Simulation summary

Task: estimate the r2SCAN on HSE06 geometries result for the complex formed by the Ga vacancy and a substitutional Sc impurity at the Ga site (V(Ga)–Sc(Ga)) in wurtzite GaN (charge 0, spin 3/2, about Cs symmetry, nucleus: Ga with 4 N at 1.93 to 1.95 Å, 3.89 Å from the atom with the most spin).
Answer: ⁶⁹Ga quadrupolar coupling constant CQ 8.97 MHz and site spin magnetisation (Voronoi-cell integration) -0.004 electrons